First-principles data

| Crystal | Space group | System | Theory | Bader charge of the Sr atom in charge state -1 [e] |
|---|---|---|---|---|
| ordered Sc$_{0.125}$Al$_{0.875}$N | Cm, monoclinic | $\mathrm{Sr_{Al}}$, ordered compound, not a random alloy, Wyckoff site 2a, 4 × N at d$_{avg}$ = 1.91 Å | DFT-r2SCAN | 1.40 |